First-principles data

[DFT (r2SCAN)] GeO16Ti3Zr4 (P1): cell volume per atom = 11 Å^3/atom
[DFT (r2SCAN)] H3LaPt (I4/mcm): net magnetization = 0.0 μB per atom
[DFT (r2SCAN)] B2 BeCo: mass density = 6.62 g/cc, ΔE vs. competing phases = 4 meV atom⁻¹, E_coh per atom = 4.44 eV per atom, density of states at the Fermi level = 0.85 per eV per atom; vs lab value: density 6.307 g/cm³ (X-ray density)
[DFT (PBE)] Y6C3I7 (Cm): mass density = 5.03 g/cc, ΔE vs. competing phases = 10 meV atom⁻¹, E_coh per atom = 4.67 eV per atom, density of states at the Fermi level = 0.20 per eV per atom
[DFT (r2SCAN)] PrRe2B2 (Fddd): mass density = 11.41 g/cc, ΔE vs. competing phases = 128 meV atom⁻¹, density of states at the Fermi level = 0.55 per eV per atom
[DFT (r2SCAN)] O4SeTi (P-1): mass density = 3.94 g/cc, ΔE vs. competing phases = 73 meV atom⁻¹, E_coh per atom = 5.08 eV per atom
[r²SCAN+rVV10] SnTe (P6_3/mmc): ΔH_f = -0.2 eV per atom; vs lab value: SnTe (Fm-3m): formation enthalpy -60.7 kJ/mol, or -0.315 eV/atom (298 K)
[phonons alone in r²SCAN, at 300 K] AlZn (P4/nmm): r2SCAN electron mean free path at 300 K = 18.9 nm